The reaction SiCl4 → SiCl3* + Cl* (dissociative adsorption) on bare Ru(0001) (1.01 nm² cell) was studied in r2SCAN+rVV10, where its transition-state Bader charge of the reacting Ru atom equals -0.04 e, its transition-state Bader charge of the reacting Si atom equals 2.79 e and its transition-state Bader charge of the reacting Cl atom equals -0.74 e.